Simulation summary

## AsP [Cmc21]
PBE+D3(BJ) results
remark: doubtful
ΔE_mix vs. Cmce P and Cmce As: 47.29 meV/atom